Computed values

asymmetric 33.6° grain boundary (-2 -13 5)/(-3 -3 2) (Σ33) in bcc W; PBEsol (remark: not checked against measurements); grain boundary formation energy: 2.59 J/m^2
asymmetric 40.5° grain boundary (5 -14 3)/(-5 -13 6) (Σ23) in fcc Rh; r²SCAN (remark: not checked against measurements); grain boundary formation energy: 1.68 J/m^2
the asymmetric 50.1° grain boundary (2 -3 0)/(-2 8 -7) (Σ39) in fcc Cu; PBEsol (remark: not checked against measurements; a lower structure may exist); grain boundary formation energy: 0.99 J/m^2
asymmetric 21.8° grain boundary (1 -5 3)/(1 -17 5) (Σ21) in bcc Mo; RPBE (remark: not checked against measurements); grain boundary formation energy: 1.91 J/m^2
the Σ29 (423)[11-2] symmetric tilt grain boundary in fcc Al; r²SCAN (remark: this method missed its lab check); grain boundary formation energy: 0.658 J/m^2; ΔV/A: 0.38 Å